Relaxed structures from a DFT study of Mo at the coincidence interface of Rh(111) with two sheets of graphene

They can include metastable forms and reference structures, such as a clean host or a free molecule. Learned potentials proposed many of the starting structures, and made any amorphous part.

A slab (C64MoRh91), relaxed in r2SCAN+rVV10 with the first 45 atoms held:
156
Lattice="9.3746 2.3196 0 -6.6962 6.9589 0 0 0 32.23" pbc="T T F"
C -3.356 3.497 9.67
C 5.347 3.485 9.67
C 4 3.873 9.671
C 6.356 4.457 9.671
C 3.663 5.233 9.67
C 4.673 6.205 9.671
C 5.68 2.144 9.925
C 3.005 2.914 9.928
C 7.684 4.075 9.928
C -2.361 4.456 9.925
C 2.336 5.615 9.925
C 4.34 7.546 9.928
C 4.676 1.186 10.109
C 3.344 1.572 10.128
C 7.012 1.767 10.12
C -0.698 2.72 10.128
C 8.012 2.727 10.109
C 1.674 3.304 10.109
C -1.03 4.066 10.109
C 1.343 4.65 10.12
C -2.7 5.798 10.12
C -4.032 6.185 10.109
C 2.008 6.963 10.109
C 3.008 7.923 10.128
C 2.346 0.584 10.385
C 0.992 0.979 10.434
C 0.657 2.349 10.385
C 9.347 2.323 10.385
C -0.012 5.023 10.369
C -0.347 6.391 10.406
C -1.7 6.785 10.369
C 0.67 7.366 10.369
Rh 0.968 2.531 12.643
Rh 9.034 2.502 12.643
Rh -0.329 4.842 12.638
Rh -4.348 7.182 12.643
Rh -1.699 7.15 12.638
Rh 0.985 7.182 12.638
Rh -1.703 2.513 12.715
Rh 3.668 2.546 12.715
Rh 6.334 2.536 12.712
Rh -3.027 4.827 12.712
Rh 5.01 4.845 12.739
Rh 2.348 4.853 12.712
Rh 3.69 7.157 12.715
Mo 0.619 7.344 5.097
C -3.374 3.512 6.515
C 5.332 3.514 6.535
C 4.996 4.865 6.487
C 3.66 5.252 6.543
C -1.704 1.774 6.608
C 4.32 2.543 6.602
C 2.985 2.929 6.612
C -2.036 3.125 6.575
C 6.664 3.143 6.603
C 2.65 4.279 6.608
C -3.709 4.863 6.58
C -5.046 5.247 6.618
C 3.34 6.598 6.615
C -0.012 0.046 6.711
C 2.316 0.613 6.693
C 4.638 1.198 6.699
C -0.358 1.386 6.686
C 7 1.783 6.749
C 1.982 1.964 6.68
C 0.644 2.35 6.69
C 0.311 3.699 6.705
C -1.037 4.089 6.675
C 1.319 4.649 6.706
C -1.382 5.429 6.722
C -2.707 5.824 6.677
C -5.382 6.608 6.692
C -3.045 7.187 6.705
C 0.982 6.011 6.799
C -0.369 6.403 6.825
C 1.994 6.986 6.759
C -0.709 7.768 6.79
C 1.655 8.351 6.766
Rh 5.012 1.739 14.85
Rh -1.675 4.08 14.85
Rh 0.987 4.06 14.84
Rh -3.033 6.403 14.84
Rh -0.346 6.392 14.841
Rh 2.319 6.397 14.849
Rh 1.006 8.713 14.84
Rh -0.337 1.749 14.86
Rh 2.325 1.746 14.86
Rh 3.661 4.064 14.859
Rh 6.361 4.068 14.859
Rh -5.705 6.401 14.86
Rh 5.008 6.404 14.859
Rh 0.992 0.98 17.025
Rh 3.676 0.979 17.02
Rh -3.028 3.3 17.02
Rh -0.35 3.305 17.02
Rh 2.332 3.3 17.023
Rh 5.011 3.301 17.02
Rh 7.687 3.3 17.023
Rh -4.365 5.617 17.023
Rh -1.687 5.619 17.014
Rh 0.992 5.618 17.014
Rh 3.671 5.617 17.02
Rh -0.347 7.939 17.014
Rh 2.327 7.934 17.02
Rh -1.684 2.524 19.218
Rh 0.991 2.525 19.221
Rh 3.668 2.526 19.218
Rh 6.352 2.523 19.214
Rh 9.031 2.527 19.22
Rh -0.348 4.845 19.213
Rh 2.328 4.846 19.213
Rh 5.01 4.846 19.211
Rh -3.023 4.85 19.213
Rh -4.365 7.168 19.221
Rh -1.686 7.167 19.213
Rh 0.994 7.165 19.213
Rh 3.672 7.169 19.218
Rh -0.347 1.754 21.417
Rh 2.334 1.755 21.417
Rh 5.012 1.754 21.412
Rh -1.685 4.073 21.412
Rh 0.994 4.075 21.412
Rh 3.673 4.074 21.412
Rh 6.35 4.073 21.412
Rh -5.702 6.392 21.417
Rh -3.022 6.392 21.412
Rh -0.346 6.393 21.411
Rh 2.333 6.393 21.412
Rh 5.012 6.392 21.412
Rh 0.993 8.711 21.412
Rh 0.994 0.981 23.585
Rh 3.673 0.98 23.584
Rh -3.024 3.3 23.583
Rh -0.346 3.302 23.584
Rh 2.333 3.301 23.585
Rh 5.011 3.3 23.583
Rh 7.689 3.3 23.585
Rh -4.363 5.62 23.585
Rh -1.684 5.62 23.585
Rh 0.993 5.621 23.585
Rh 3.672 5.62 23.582
Rh -0.346 7.939 23.585
Rh 2.332 7.939 23.584
Rh -1.687 2.528 25.733
Rh 0.993 2.528 25.733
Rh 3.671 2.529 25.733
Rh 6.348 2.529 25.733
Rh 9.028 2.529 25.733
Rh -3.025 4.847 25.733
Rh -0.347 4.848 25.734
Rh 2.332 4.849 25.733
Rh 5.01 4.848 25.732
Rh -4.365 7.168 25.733
Rh -1.687 7.168 25.734
Rh 0.993 7.168 25.734
Rh 3.672 7.168 25.733

A slab (C64Rh91), relaxed in r2SCAN+rVV10 with the first 45 atoms held:
155
Lattice="9.3746 2.3196 0 -6.6962 6.9589 0 0 0 32.23" pbc="T T F"
C -3.356 3.497 9.67
C 5.347 3.485 9.67
C 4 3.873 9.671
C 6.356 4.457 9.671
C 3.663 5.233 9.67
C 4.673 6.205 9.671
C 5.68 2.144 9.925
C 3.005 2.914 9.928
C 7.684 4.075 9.928
C -2.361 4.456 9.925
C 2.336 5.615 9.925
C 4.34 7.546 9.928
C 4.676 1.186 10.109
C 3.344 1.572 10.128
C 7.012 1.767 10.12
C -0.698 2.72 10.128
C 8.012 2.727 10.109
C 1.674 3.304 10.109
C -1.03 4.066 10.109
C 1.343 4.65 10.12
C -2.7 5.798 10.12
C -4.032 6.185 10.109
C 2.008 6.963 10.109
C 3.008 7.923 10.128
C 2.346 0.584 10.385
C 0.992 0.979 10.434
C 0.657 2.349 10.385
C 9.347 2.323 10.385
C -0.012 5.023 10.369
C -0.347 6.391 10.406
C -1.7 6.785 10.369
C 0.67 7.366 10.369
Rh 0.968 2.531 12.643
Rh 9.034 2.502 12.643
Rh -0.329 4.842 12.638
Rh -4.348 7.182 12.643
Rh -1.699 7.15 12.638
Rh 0.985 7.182 12.638
Rh -1.703 2.513 12.715
Rh 3.668 2.546 12.715
Rh 6.334 2.536 12.712
Rh -3.027 4.827 12.712
Rh 5.01 4.845 12.739
Rh 2.348 4.853 12.712
Rh 3.69 7.157 12.715
C 5.245 3.437 6.531
C 4.91 4.791 6.498
C 3.571 5.178 6.535
C 5.915 5.758 6.523
C 4.241 2.472 6.589
C 2.902 2.858 6.611
C -2.12 3.052 6.571
C 6.585 3.051 6.576
C -1.117 4.017 6.643
C 7.589 4.018 6.591
C 2.567 4.212 6.591
C -3.795 4.792 6.577
C -2.791 5.757 6.647
C 3.236 6.531 6.583
C 4.241 7.498 6.599
C 0.223 8.658 6.648
C -0.447 1.312 6.658
C 1.898 1.892 6.672
C 0.558 2.278 6.674
C 0.223 3.632 6.669
C 1.228 4.598 6.656
C -1.452 5.371 6.67
C 0.893 5.951 6.678
C -0.447 6.338 6.701
C -5.469 6.53 6.664
C 1.898 6.917 6.652
C -3.125 7.111 6.672
C -4.464 7.497 6.678
C -0.782 7.692 6.675
C -2.121 8.078 6.655
C 1.562 8.271 6.666
C 2.567 9.237 6.67
Rh 5.012 1.739 14.85
Rh -1.675 4.081 14.85
Rh 0.987 4.06 14.84
Rh -3.033 6.403 14.84
Rh -0.346 6.392 14.841
Rh 2.319 6.397 14.85
Rh 1.006 8.713 14.84
Rh -0.337 1.749 14.86
Rh 2.325 1.746 14.86
Rh 3.661 4.064 14.859
Rh 6.361 4.068 14.859
Rh -5.705 6.401 14.86
Rh 5.008 6.404 14.859
Rh 0.992 0.98 17.025
Rh 3.676 0.979 17.02
Rh -3.028 3.3 17.02
Rh -0.35 3.305 17.02
Rh 2.332 3.3 17.023
Rh 5.011 3.301 17.021
Rh 7.687 3.3 17.023
Rh -4.365 5.618 17.023
Rh -1.687 5.619 17.014
Rh 0.992 5.618 17.014
Rh 3.671 5.617 17.02
Rh -0.347 7.939 17.014
Rh 2.327 7.934 17.02
Rh -1.684 2.524 19.218
Rh 0.991 2.525 19.221
Rh 3.668 2.526 19.218
Rh 6.352 2.523 19.214
Rh 9.03 2.527 19.221
Rh -0.348 4.845 19.213
Rh 2.327 4.846 19.214
Rh 5.01 4.846 19.211
Rh -3.023 4.85 19.214
Rh -4.365 7.168 19.221
Rh -1.686 7.167 19.213
Rh 0.994 7.165 19.213
Rh 3.672 7.169 19.218
Rh -0.347 1.754 21.417
Rh 2.334 1.755 21.417
Rh 5.012 1.754 21.412
Rh -1.685 4.074 21.412
Rh 0.993 4.075 21.413
Rh 3.673 4.074 21.412
Rh 6.35 4.074 21.412
Rh -5.702 6.392 21.417
Rh -3.022 6.392 21.413
Rh -0.345 6.393 21.411
Rh 2.333 6.393 21.412
Rh 5.012 6.392 21.412
Rh 0.993 8.712 21.413
Rh 0.994 0.981 23.585
Rh 3.673 0.981 23.584
Rh -3.024 3.301 23.583
Rh -0.346 3.302 23.584
Rh 2.333 3.302 23.585
Rh 5.011 3.301 23.583
Rh 7.689 3.3 23.585
Rh -4.363 5.62 23.585
Rh -1.684 5.62 23.585
Rh 0.993 5.621 23.586
Rh 3.672 5.621 23.583
Rh -0.346 7.939 23.585
Rh 2.332 7.94 23.584
Rh -1.687 2.529 25.733
Rh 0.993 2.529 25.733
Rh 3.671 2.529 25.733
Rh 6.348 2.529 25.733
Rh 9.028 2.529 25.733
Rh -3.025 4.848 25.733
Rh -0.347 4.848 25.734
Rh 2.332 4.849 25.733
Rh 5.01 4.848 25.733
Rh -4.365 7.168 25.733
Rh -1.687 7.168 25.734
Rh 0.993 7.168 25.734
Rh 3.671 7.168 25.733

A slab (C64MoRh91, net moment 6 μB), relaxed in r2SCAN+rVV10 with the first 45 atoms held:
156
Lattice="9.3746 2.3196 0 -6.6962 6.9589 0 0 0 32.23" pbc="T T F"
C -3.356 3.497 9.67
C 5.347 3.485 9.67
C 4 3.873 9.671
C 6.356 4.457 9.671
C 3.663 5.233 9.67
C 4.673 6.205 9.671
C 5.68 2.144 9.925
C 3.005 2.914 9.928
C 7.684 4.075 9.928
C -2.361 4.456 9.925
C 2.336 5.615 9.925
C 4.34 7.546 9.928
C 4.676 1.186 10.109
C 3.344 1.572 10.128
C 7.012 1.767 10.12
C -0.698 2.72 10.128
C 8.012 2.727 10.109
C 1.674 3.304 10.109
C -1.03 4.066 10.109
C 1.343 4.65 10.12
C -2.7 5.798 10.12
C -4.032 6.185 10.109
C 2.008 6.963 10.109
C 3.008 7.923 10.128
C 2.346 0.584 10.385
C 0.992 0.979 10.434
C 0.657 2.349 10.385
C 9.347 2.323 10.385
C -0.012 5.023 10.369
C -0.347 6.391 10.406
C -1.7 6.785 10.369
C 0.67 7.366 10.369
Rh 0.968 2.531 12.643
Rh 9.034 2.502 12.643
Rh -0.329 4.842 12.638
Rh -4.348 7.182 12.643
Rh -1.699 7.15 12.638
Rh 0.985 7.182 12.638
Rh -1.703 2.513 12.715
Rh 3.668 2.546 12.715
Rh 6.334 2.536 12.712
Rh -3.027 4.827 12.712
Rh 5.01 4.845 12.739
Rh 2.348 4.853 12.712
Rh 3.69 7.157 12.715
Mo 3.588 5.123 3.967
C 5.332 3.344 6.546
C 5.002 4.698 6.485
C 3.653 5.088 6.484
C 6.004 5.669 6.53
C 4.326 2.379 6.606
C 2.985 2.765 6.624
C -2.034 2.961 6.597
C 6.67 2.96 6.606
C 7.674 3.927 6.621
C 2.645 4.116 6.583
C -3.708 4.703 6.58
C 3.318 6.448 6.564
C 4.326 7.411 6.596
C -0.363 1.221 6.689
C 1.982 1.801 6.696
C 0.642 2.187 6.703
C 0.307 3.54 6.698
C -1.032 3.927 6.673
C 1.31 4.506 6.669
C -1.367 5.28 6.695
C -2.706 5.667 6.664
C 0.976 5.861 6.691
C -0.362 6.247 6.726
C -5.384 6.441 6.678
C 1.98 6.829 6.659
C -3.041 7.02 6.693
C -4.379 7.407 6.699
C -0.697 7.601 6.704
C -2.036 7.987 6.68
C 1.647 8.181 6.689
C 0.307 8.567 6.679
C 2.651 9.147 6.692
Rh 5.012 1.739 14.85
Rh -1.675 4.081 14.85
Rh 0.987 4.06 14.84
Rh -3.033 6.402 14.84
Rh -0.346 6.392 14.841
Rh 2.319 6.397 14.85
Rh 1.006 8.713 14.84
Rh -0.337 1.749 14.86
Rh 2.325 1.746 14.86
Rh 3.661 4.064 14.859
Rh 6.361 4.068 14.859
Rh -5.705 6.401 14.86
Rh 5.008 6.404 14.859
Rh 0.992 0.98 17.025
Rh 3.677 0.979 17.02
Rh -3.028 3.3 17.02
Rh -0.35 3.305 17.021
Rh 2.332 3.3 17.024
Rh 5.011 3.301 17.021
Rh 7.687 3.3 17.023
Rh -4.365 5.618 17.023
Rh -1.687 5.619 17.014
Rh 0.992 5.618 17.014
Rh 3.671 5.617 17.02
Rh -0.347 7.939 17.014
Rh 2.327 7.934 17.02
Rh -1.684 2.524 19.218
Rh 0.991 2.525 19.221
Rh 3.668 2.526 19.218
Rh 6.352 2.523 19.214
Rh 9.031 2.527 19.221
Rh -0.348 4.845 19.213
Rh 2.328 4.846 19.214
Rh 5.01 4.846 19.211
Rh -3.023 4.85 19.214
Rh -4.365 7.168 19.221
Rh -1.686 7.167 19.213
Rh 0.994 7.165 19.213
Rh 3.673 7.169 19.218
Rh -0.347 1.754 21.417
Rh 2.334 1.755 21.417
Rh 5.012 1.754 21.412
Rh -1.685 4.073 21.412
Rh 0.994 4.075 21.413
Rh 3.673 4.074 21.412
Rh 6.35 4.073 21.412
Rh -5.702 6.392 21.417
Rh -3.022 6.392 21.413
Rh -0.345 6.393 21.411
Rh 2.333 6.393 21.413
Rh 5.012 6.392 21.412
Rh 0.993 8.712 21.413
Rh 0.994 0.981 23.585
Rh 3.673 0.981 23.584
Rh -3.024 3.3 23.583
Rh -0.346 3.302 23.585
Rh 2.333 3.301 23.585
Rh 5.011 3.3 23.583
Rh 7.689 3.3 23.585
Rh -4.363 5.62 23.585
Rh -1.684 5.62 23.585
Rh 0.993 5.621 23.586
Rh 3.672 5.621 23.583
Rh -0.346 7.939 23.585
Rh 2.332 7.939 23.584
Rh -1.686 2.528 25.734
Rh 0.993 2.529 25.733
Rh 3.671 2.529 25.733
Rh 6.349 2.529 25.733
Rh 9.028 2.529 25.733
Rh -3.025 4.848 25.733
Rh -0.347 4.848 25.734
Rh 2.332 4.849 25.733
Rh 5.01 4.848 25.733
Rh -4.365 7.168 25.733
Rh -1.687 7.168 25.734
Rh 0.993 7.168 25.734
Rh 3.672 7.168 25.733

A slab (C64Rh91), relaxed in r2SCAN+rVV10 with the first 45 atoms held:
155
Lattice="9.3746 2.3196 0 -6.6962 6.9589 0 0 0 32.23" pbc="T T F"
C -3.356 3.497 9.67
C 5.347 3.485 9.67
C 4 3.873 9.671
C 6.356 4.457 9.671
C 3.663 5.233 9.67
C 4.673 6.205 9.671
C 5.68 2.144 9.925
C 3.005 2.914 9.928
C 7.684 4.075 9.928
C -2.361 4.456 9.925
C 2.336 5.615 9.925
C 4.34 7.546 9.928
C 4.676 1.186 10.109
C 3.344 1.572 10.128
C 7.012 1.767 10.12
C -0.698 2.72 10.128
C 8.012 2.727 10.109
C 1.674 3.304 10.109
C -1.03 4.066 10.109
C 1.343 4.65 10.12
C -2.7 5.798 10.12
C -4.032 6.185 10.109
C 2.008 6.963 10.109
C 3.008 7.923 10.128
C 2.346 0.584 10.385
C 0.992 0.979 10.434
C 0.657 2.349 10.385
C 9.347 2.323 10.385
C -0.012 5.023 10.369
C -0.347 6.391 10.406
C -1.7 6.785 10.369
C 0.67 7.366 10.369
Rh 0.968 2.531 12.643
Rh 9.034 2.502 12.643
Rh -0.329 4.842 12.638
Rh -4.348 7.182 12.643
Rh -1.699 7.15 12.638
Rh 0.985 7.182 12.638
Rh -1.703 2.513 12.715
Rh 3.668 2.546 12.715
Rh 6.334 2.536 12.712
Rh -3.027 4.827 12.712
Rh 5.01 4.845 12.739
Rh 2.348 4.853 12.712
Rh 3.69 7.157 12.715
C -3.444 3.685 6.537
C 5.26 3.683 6.518
C 4.925 5.038 6.5
C 3.586 5.424 6.541
C 4.59 1.366 6.644
C -1.77 1.944 6.589
C 6.934 1.945 6.643
C 4.256 2.718 6.57
C 2.916 3.104 6.594
C -2.105 3.298 6.577
C 6.6 3.297 6.567
C -1.102 4.264 6.649
C 2.581 4.458 6.583
C -3.779 5.037 6.602
C -5.119 5.423 6.628
C 3.251 6.777 6.605
C -0.097 0.205 6.683
C 2.247 0.785 6.684
C -0.432 1.558 6.659
C 1.913 2.139 6.662
C 0.573 2.524 6.669
C 0.238 3.878 6.665
C 1.243 4.844 6.653
C -1.436 5.617 6.68
C -2.776 6.003 6.664
C 0.908 6.197 6.683
C -0.432 6.584 6.704
C -5.454 6.777 6.685
C 1.913 7.163 6.667
C -3.11 7.357 6.677
C -0.767 7.938 6.67
C 1.577 8.517 6.677
Rh 5.012 1.739 14.85
Rh -1.675 4.08 14.85
Rh 0.987 4.059 14.84
Rh -3.033 6.403 14.84
Rh -0.346 6.392 14.841
Rh 2.319 6.397 14.85
Rh 1.006 8.713 14.84
Rh -0.337 1.749 14.86
Rh 2.325 1.746 14.86
Rh 3.661 4.064 14.859
Rh 6.362 4.068 14.859
Rh -5.705 6.401 14.86
Rh 5.008 6.404 14.859
Rh 0.992 0.98 17.025
Rh 3.677 0.979 17.02
Rh -3.028 3.3 17.02
Rh -0.35 3.305 17.02
Rh 2.332 3.3 17.023
Rh 5.011 3.301 17.021
Rh 7.687 3.3 17.023
Rh -4.365 5.618 17.023
Rh -1.687 5.619 17.014
Rh 0.992 5.618 17.014
Rh 3.671 5.617 17.02
Rh -0.347 7.939 17.014
Rh 2.327 7.934 17.02
Rh -1.684 2.524 19.218
Rh 0.992 2.525 19.221
Rh 3.668 2.526 19.218
Rh 6.352 2.523 19.214
Rh 9.031 2.527 19.221
Rh -0.348 4.845 19.213
Rh 2.328 4.846 19.214
Rh 5.01 4.846 19.211
Rh -3.023 4.85 19.214
Rh -4.365 7.168 19.221
Rh -1.686 7.167 19.213
Rh 0.994 7.165 19.213
Rh 3.673 7.169 19.218
Rh -0.347 1.754 21.417
Rh 2.334 1.755 21.417
Rh 5.012 1.754 21.412
Rh -1.685 4.073 21.412
Rh 0.994 4.075 21.413
Rh 3.673 4.074 21.413
Rh 6.35 4.073 21.412
Rh -5.702 6.392 21.417
Rh -3.022 6.392 21.413
Rh -0.345 6.393 21.411
Rh 2.333 6.393 21.413
Rh 5.012 6.392 21.413
Rh 0.993 8.712 21.413
Rh 0.994 0.981 23.585
Rh 3.673 0.981 23.585
Rh -3.024 3.301 23.583
Rh -0.346 3.302 23.585
Rh 2.333 3.301 23.585
Rh 5.011 3.3 23.583
Rh 7.689 3.3 23.586
Rh -4.362 5.62 23.585
Rh -1.684 5.62 23.586
Rh 0.993 5.621 23.586
Rh 3.672 5.621 23.583
Rh -0.346 7.939 23.586
Rh 2.332 7.939 23.585
Rh -1.686 2.528 25.734
Rh 0.993 2.529 25.734
Rh 3.671 2.529 25.734
Rh 6.349 2.529 25.734
Rh 9.028 2.529 25.734
Rh -3.025 4.848 25.734
Rh -0.347 4.848 25.734
Rh 2.332 4.849 25.733
Rh 5.01 4.848 25.733
Rh -4.365 7.168 25.734
Rh -1.687 7.168 25.735
Rh 0.993 7.168 25.734
Rh 3.672 7.168 25.734

A slab (C64Rh91), relaxed in r2SCAN+rVV10 with the first 45 atoms held:
155
Lattice="9.3746 2.3196 0 -6.6962 6.9589 0 0 0 32.23" pbc="T T F"
C -3.356 3.497 9.67
C 5.347 3.485 9.67
C 4 3.873 9.671
C 6.356 4.457 9.671
C 3.663 5.233 9.67
C 4.673 6.205 9.671
C 5.68 2.144 9.925
C 3.005 2.914 9.928
C 7.684 4.075 9.928
C -2.361 4.456 9.925
C 2.336 5.615 9.925
C 4.34 7.546 9.928
C 4.676 1.186 10.109
C 3.344 1.572 10.128
C 7.012 1.767 10.12
C -0.698 2.72 10.128
C 8.012 2.727 10.109
C 1.674 3.304 10.109
C -1.03 4.066 10.109
C 1.343 4.65 10.12
C -2.7 5.798 10.12
C -4.032 6.185 10.109
C 2.008 6.963 10.109
C 3.008 7.923 10.128
C 2.346 0.584 10.385
C 0.992 0.979 10.434
C 0.657 2.349 10.385
C 9.347 2.323 10.385
C -0.012 5.023 10.369
C -0.347 6.391 10.406
C -1.7 6.785 10.369
C 0.67 7.366 10.369
Rh 0.968 2.531 12.643
Rh 9.034 2.502 12.643
Rh -0.329 4.842 12.638
Rh -4.348 7.182 12.643
Rh -1.699 7.15 12.638
Rh 0.985 7.182 12.638
Rh -1.703 2.513 12.715
Rh 3.668 2.546 12.715
Rh 6.334 2.536 12.712
Rh -3.027 4.827 12.712
Rh 5.01 4.845 12.739
Rh 2.348 4.853 12.712
Rh 3.69 7.157 12.715
C 5.018 4.757 6.511
C 3.678 5.144 6.541
C 6.023 5.724 6.539
C 4.349 2.438 6.606
C 3.009 2.824 6.626
C -2.013 3.018 6.599
C 6.692 3.018 6.605
C 5.353 3.404 6.551
C 7.697 3.984 6.623
C 2.674 4.178 6.602
C -3.687 4.758 6.587
C 3.344 6.498 6.588
C 4.349 7.464 6.605
C -0.34 1.278 6.69
C 2.005 1.859 6.692
C 0.666 2.244 6.703
C 0.331 3.598 6.696
C -1.009 3.984 6.671
C 1.336 4.564 6.673
C -1.344 5.337 6.693
C -2.683 5.723 6.663
C 1.001 5.917 6.694
C -0.339 6.304 6.723
C -5.361 6.496 6.678
C 2.006 6.883 6.664
C -3.017 7.077 6.688
C -4.356 7.463 6.694
C -0.674 7.658 6.698
C -2.013 8.044 6.675
C 1.67 8.237 6.687
C 0.331 8.624 6.674
C 2.675 9.203 6.693
Rh 0.986 4.06 14.841
Rh -3.034 6.403 14.841
Rh -0.347 6.392 14.841
Rh 2.318 6.398 14.85
Rh 1.005 8.713 14.84
Rh -0.338 1.75 14.86
Rh 2.324 1.747 14.86
Rh 5.011 1.739 14.85
Rh -1.676 4.081 14.85
Rh 3.66 4.064 14.859
Rh 6.36 4.068 14.859
Rh -5.706 6.401 14.86
Rh 5.007 6.404 14.859
Rh 0.99 0.98 17.025
Rh 3.674 0.979 17.021
Rh -3.03 3.301 17.021
Rh -0.352 3.305 17.021
Rh 2.33 3.301 17.024
Rh 5.009 3.301 17.021
Rh 7.685 3.3 17.024
Rh -4.367 5.618 17.024
Rh -1.689 5.62 17.015
Rh 0.99 5.619 17.015
Rh 3.669 5.617 17.021
Rh -0.349 7.939 17.015
Rh 2.325 7.935 17.021
Rh -1.687 2.525 19.219
Rh 0.989 2.525 19.222
Rh 3.665 2.527 19.22
Rh 6.35 2.524 19.215
Rh 9.028 2.527 19.221
Rh -0.35 4.846 19.214
Rh 2.325 4.846 19.215
Rh 5.008 4.847 19.212
Rh -3.026 4.851 19.215
Rh -4.368 7.169 19.222
Rh -1.689 7.168 19.214
Rh 0.991 7.166 19.214
Rh 3.67 7.17 19.219
Rh -0.35 1.755 21.418
Rh 2.33 1.756 21.418
Rh 5.009 1.756 21.414
Rh -1.688 4.074 21.413
Rh 0.991 4.076 21.414
Rh 3.67 4.075 21.414
Rh 6.346 4.074 21.413
Rh -5.705 6.393 21.418
Rh -3.026 6.394 21.414
Rh -0.348 6.394 21.412
Rh 2.33 6.394 21.413
Rh 5.008 6.393 21.414
Rh 0.99 8.712 21.414
Rh 0.989 0.983 23.586
Rh 3.669 0.982 23.586
Rh -3.028 3.301 23.584
Rh -0.349 3.302 23.586
Rh 2.329 3.302 23.587
Rh 5.008 3.302 23.585
Rh 7.685 3.301 23.587
Rh -4.367 5.621 23.586
Rh -1.688 5.621 23.586
Rh 0.99 5.622 23.587
Rh 3.668 5.622 23.585
Rh -0.349 7.941 23.587
Rh 2.329 7.941 23.586
Rh -1.69 2.529 25.735
Rh 0.988 2.53 25.735
Rh 3.667 2.53 25.735
Rh 6.344 2.529 25.735
Rh 9.024 2.53 25.735
Rh -3.029 4.848 25.734
Rh -0.351 4.849 25.735
Rh 5.007 4.849 25.735
Rh 2.328 4.85 25.735
Rh -4.369 7.169 25.734
Rh -1.691 7.169 25.735
Rh 0.989 7.169 25.735
Rh 3.668 7.169 25.735
